| compound | symmetry | case | functional | remark | result |
|---|---|---|---|---|---|
| AsH3 adsorbed on bare wurtzite ZnO(10-10) | - | coverage 0.75 per nm², intact | r2SCAN+rVV10 | - | slab deformation energy 0.21 eV; adsorbate preparation energy 0.09 eV; E_int between the deformed adsorbate and surface -1.18 eV; nonlocal vdW term of the adsorption energy -0.19 eV; ΔZPVE upon adsorption 0.07 eV; highest normal-mode wavenumber of the adsorbate in the harmonic approximation 2295 cm^-1 |
| reaction Al(CH3)2Cl* → Al(CH3)Cl* + CH3* on Al-terminated RuAl(100) precovered with 2.5 (EtCp) per nm² | - | supercell area of 1.61 nm² | r2SCAN+rVV10//rev-vdW-DF2 | the same calculation in rev-vdW-DF2 missed its lab check on clean surfaces' barriers; the barrier may be too high, as the path starts above the reactants' lowest state; the saddle has no imaginary mode on a rigid slab; the layer rearranges into a higher form than its reference, and a lower one may exist; the search may have missed a lower arrangement of the layer | forward barrier Ea,fwd, referenced to the adsorbed reactant 1.32 eV; apparent activation barrier, referenced to the gas-phase reactant 0.16 eV |
| post-reaction complex for the gas-phase ligand metathesis InCl3 + BBr3 → InBrCl2 + BBr2Cl | - | 2S+1 = 1 | ωB97X-D3(BJ) | - | interatomic distance R(In-Cl) for the bond cleaved during the reaction 3.70 Å; In-Cl MBO (bond broken on reaction) 0.03; interatomic distance R(B-Br) for the bond cleaved during the reaction 4.40 Å; B-Br MBO (bond broken on reaction) 0.00; distance between the In and Br atoms that become bonded in the reaction 2.43 Å; Mayer bond index of the In-Br bond that the reaction creates 1.02 |
| an extra W atom in amorphous SiOₓ with x = 1.5 | - | charge 0, mean over cells | HSE06 on r2SCAN geometries | not checked against measurements; the glass is a bond-switching model; an electronic state is unsure | Em (10 Å, from lowest-energy site) 3.68 eV |
| amorphous In-Zn oxide (In:Zn = 1:5) | - | Zn atom (with a share of the trapped electrons; neighbours O at 1.87 and 2.00 Å; nearest metal Zn at 2.35 Å; 1.99 Å from the defect) at an O vacancy holding one H (charge -1; as H on metal; the missing O was bonded to 1 In and 3 Zn; nearest metals Zn at 1.9 Å, Zn at 2.0 Å, Zn at 2.1 Å, In at 2.6 Å and Zn at 3.1 Å) | HSE06 on r2SCAN geometries | such values missed their lab check; a learned potential made the glass; metals trap two of the electrons, and in HSE06 such forms are almost never as stable as charge +1 | zinc-67 quadrupolar coupling C_Q 42.9 MHz; asymmetry parameter η of the electric field gradient tensor 0.84 |
| RuO2 | P4_2/mnm | rutile-type structure, uniaxial tension along [100], other stresses relaxed | PBEsol | not checked against measurements; in r2SCAN an instability sets in before the peak | critical engineering strain εc at peak tensile stress 28.8 % |
| monoclinic HfO2(001)/amorphous SiO2 stack | - | O atom (bonded to 1 Si at 1.62 Å and 2 Hf at 2.19 to 2.23 Å; 2.3 Å from the defect's centre; at the interface) at an O vacancy (charge +1; spin moment 1 μB; 0.7 Å into the monoclinic HfO2 from the interface) in a stack | r2SCAN ΔSCF on HSE06 geometries | atoms' shifts narrowly missed their lab check; one small model of the interface; the mean of any spin-split line | ΔEB(O 1s) relative to the same atom in the defect-free system 0.81 eV |
| non-crystalline Ga-Zn oxide of metal composition Ga:Zn = 5:1 | - | Ga atom (bonded to 5 O; to 4 O without the defect; 3.23 Å from the defect) at interstitial H (charge -1; as a hydroxyl; nearest metals Ga at 2.4 Å, Ga at 2.6 Å, Ga at 2.7 Å, Zn at 3.0 Å and Ga at 3.2 Å) | LAK on r2SCAN geometries | such values missed their lab check; a learned potential made the glass; metals trap two of the electrons | nuclear quadrupole coupling constant C_Q of ⁷¹Ga -17.4 MHz |
| 4H-SiC | P6_3mc | Ta at an interstitial site (Ta_i), 4H host, defect charge +3 | HSE06 (partly with r2SCAN force constants) + T-matrix | not checked against measurements; the defect's scattering is probably a little low; a charged defect's resonance can depend on the cell's size; from a small supercell, whose images affect the defect strongly | lowest resonance frequency of phonon scattering from scattering phase shifts, sharp and broad resonances alike 3.5 THz |
| HCOO on Ru(0001) + 1.9 chd/nm² precoverage | - | 1.59 nm² cell, chd: 1,3-cyclohexadiene | RPBE//rev-vdW-DF2 | the same calculation in rev-vdW-DF2 missed its lab check on clean surfaces | formation energy relative to H2O(g), CH4(g) and H2(g) 1.69 eV |
| HfZrO4 | Pc | substitutional Cr on the Hf site (Cr_Hf), ferroelectric orthorhombic phase with alternating (001) planes of Hf and Zr, q = +1, S = 1/2, near-C1 symmetry | HSE06 | may be spin-contaminated | integrated spin density summed over all Cr sites 1.22 electrons; integrated spin density summed over all Hf sites 0.01 electrons; integrated spin density summed over all O sites -0.23 electrons; integrated spin density summed over all Zr sites 0.01 electrons |
| fluorinated monoclinic HfO2(001) surface with 7.6 bridging F atoms per nm² | - | C atom (bonded to H, O and 2 C) of intact adsorbed iPrOH, surface concentration Γ = 0.95 nm⁻² | HSE06 ΔSCF on r2SCAN+rVV10 geometries | not checked against measurements; one of several forms of this termination; the surface is metastable, as it has a lower form | ΔBE(C 1s) vs. gas-phase iPrOH C bonded to H, O and 2 C 0.18 eV |
| aqueous oxidation of the Si-H bond of SiH(CH3)2-H (a cluster model of hydrogen-rich SiC or SiCO) by H2O2 | - | +3 explicit H2O, 1 M etchant, 1-step oxidation | ωB97M-V/C-PCM//B3LYP-D4 | this method missed its lab check | ΔGRC relative to isolated reactants (T = 25 °C) 36.9 kJ/mol; Gibbs energy at 25 °C of the activated complex (forming Si···O and H···O, breaking Si···H and O···O) minus that of the isolated reactants 151.3 kJ/mol; Gibbs free energy of the product complex relative to the separated reactants at 25 °C -412.5 kJ/mol |
| wurtzite AlN | P6_3mc | Ga–Zn defect pair (Ga_Al–Zn_Al), charge +1, spin 1, about Cs symmetry, nucleus: N with 2 Al at 1.90 Å, 1 Ga at 1.98 Å and 1 Zn at 2.11 Å, 3.25 Å from the atom with the most spin | PBEsol on HSE06 geometries | - | ¹⁴N Fermi contact hyperfine constant 5.33 MHz; ¹⁴N anisotropic hyperfine constant b (A∥ = a + 2b) 8.44 MHz; e²Qq/h (¹⁴N) 3.11 MHz; N↑ − N↓ in the atom's Voronoi cell 0.400 electrons |
| dimerized Ge(100)-(2×1) slab with one Ge–SH and one Ge–H bond per dimer (all Ge–SH on the same side of the row) | - | band of the bend of SH bonded to Ge (2 modes per cell) at the reacting site after the step S-H* + Hf(NMe2)4 → S-Hf(NMe2)3* + HNMe2, 1.3 nm² surface cell | PBEsol | the product may have lower forms | harmonic vibrational frequency (intensity-weighted average) 747 cm^-1 |
| amorphous In-Ga oxide (In:Ga = 1:5) | - | O atom (bonded to 1 In and 2 Ga; 3.75 Å from the defect) at an O vacancy (charge +2; the missing O was bonded to 3 Ga; nearest metals Ga at 2.2 Å, Ga at 2.3 Å, Ga at 2.3 Å, Ga at 3.4 Å and In at 3.4 Å) | HSE06 on r2SCAN geometries | such values missed their lab check; a learned potential made the glass | ¹⁷O QCC (C_Q) 6.08 MHz |
| Zr2Al2O7 with an amorphous structure | - | reaction Al-O + HCl → Al-Cl + H-O of one molecule with one Al-O bond, average of 3 typical bonds | PBE0-D3(BJ) on r2SCAN+rVV10 geometries | the same calculation in r2SCAN+rVV10 missed its lab check on reaction energies; a learned potential made the glass; the search is unsure in glasses with a metal; many such bonds gave no path; at some sites the attacked bond doesn't fully break; at some sites it includes a lasting rearrangement of the glass | ΔE_rxn (vs. free molecule + empty glass, negative = favourable) 1.55 eV |
| non-crystalline Ga-Zn oxide of metal composition Ga:Zn = 1:1 | - | O atom (bonded to 2 Ga and 2 Zn; to 1 Ga and 2 Zn without the defect; 3.63 Å from the defect) at interstitial H (charge -1; as a hydroxyl; nearest metals Zn at 2.4 Å, Zn at 2.4 Å, Zn at 2.5 Å, Zn at 2.6 Å and Ga at 2.7 Å) | r2SCAN | not checked against measurements; a learned potential made the glass; metals trap two of the electrons; includes a lasting rearrangement of the glass; without the cell's charged background, about 0.2 eV higher per unit of positive charge; with the core hole its sign may differ | initial-state oxygen 1s core-electron binding energy minus its mean value in the film without defects 0.58 eV; ΔEB(O 1s, initial state) with respect to the same site in the defect-free cell 0.65 eV |
| gaseous SbF3 | - | name: antimony trifluoride | binary-encounter-Bethe (BEB) theory on G0W0 levels//ωB97X-D3(BJ) | this method missed its lab check | peak total electron-impact ionisation cross-section 7.02 Å² |
| Ru2Si | Pnma | unsupported nanowire of diameter 0.93 nm with its axis along [010], made, 21 atoms per unit cell, composition Ru14Si7 | r2SCAN | magnetic here, unlike the bulk, perhaps spuriously; functionals differ widely on its moments; another spin state competes | largest atomic moment, m_max 1.41 Bohr magnetons; lowest site magnetic moment (largest moment taken as positive) -0.34 Bohr magnetons; net total of the atom-resolved magnetic moments (21-atom cell) 4.12 Bohr magnetons |
| CuAu | P4/mmm | (100) surface, L10 structure, 16.1 Å slab, relaxed in the 1×1 cell, cut between atomic planes 2.01 Å apart, with Cu and Au outermost on both sides, for the outermost Au atom | r2SCAN | - | outward relaxation relative to the bulk-terminated position -0.01 Å; displacement parallel to the surface from the ideal bulk site 0.00 Å; partial charge from Bader analysis -0.37 e; nearest Au–Cu separation 2.677 Å |
| otherwise pristine GaAs(001)-(2×4)β2 | - | reaction C2H5* + H* → C2H6(g) (recombinative desorption) at a threefold atom at the trench's edge and the dimer atom that it bears (Ga-C2H5 and As-H), 2.55 nm² supercell | r2SCAN+rVV10 | not checked against measurements; the surface rearranged as it relaxed | reaction energy including product desorption 0.08 eV; energy change of reaction up to the adsorbed products -0.23 eV; desorption energy of the volatile product 0.31 eV |
| bond scission H2O2(a) → OOH(a) + H(a) on Mo(110) with an ethylbenzene adlayer of 1.7 molecules/nm² | - | 1.75 nm² cell, PhEt: ethylbenzene | rev-vdW-DF2 | this method missed its lab check on clean surfaces' barriers; the search may have missed a lower arrangement of the layer; only an estimate, as no saddle converged; a reactant or product has no intact minimum; the clean surface's cell may differ in width; the clean surface's value is doubtful | ΔΔE_TS (covered − clean, each vs. gas phase) 0.15 eV |
| reaction CoCp(CO)2* → Co(cyclo[CCHCHCHCH])(CO)2* + H* on Co/Si-terminated CoSi(100) precovered with 5.1 CH3 per nm² | - | supercell area of 1.56 nm² | harmonic transition-state theory on rev-vdW-DF2 | this method missed its lab check on clean surfaces' barriers; may be too fast, as any rise to the separated fragments isn't counted | log10(k1/s⁻¹), forward step, T = 200 °C 11.9; log10(k1/s⁻¹), forward step, T = 300 °C 12.0; log10(k1/s⁻¹), forward step, T = 400 °C 12.1; base-10 logarithm of the reaction probability per incident gas molecule at 300 °C, if not blocked by the layer 0.0 |